Calculated properties

- melt-quenched amorphous As47Se25.6Te16.4Ge11: HSE06 (remark: a learned potential made the glass) computed E_gap (excl. tail states) 1.765 eV
- melt-quenched amorphous Se62.4Ge22Te15.6: HSE06 (remark: a learned potential made the glass) computed E_gap (excl. tail states) 2.052 eV
- melt-quenched amorphous Te63Ge21Si16: HSE06 (remark: a learned potential made the glass) computed E_gap (excl. tail states) 1.355 eV
- melt-quenched amorphous Te46.5Ge30Se15.5Si8: r2SCAN+D3 (remark: a learned potential made the glass) computed E_gap (excl. tail states) 1.043 eV
- melt-quenched amorphous Te58.3Sb22Si11S8.7: HSE06 (remark: a learned potential made the glass) computed E_gap (excl. tail states) 1.526 eV
- melt-quenched amorphous Te72As14Si14: HSE06 (remark: a learned potential made the glass) computed E_gap (excl. tail states) 1.447 eV
- amorphous Ge9Ga8S46.5Te36.5: r2SCAN+D3 (remark: a learned potential made the glass) computed E_gap (excl. tail states) 1.227 eV
- melt-quenched amorphous Se64.8Ge21S14.2: HSE06 (remark: a learned potential made the glass) computed E_gap (excl. tail states) 2.487 eV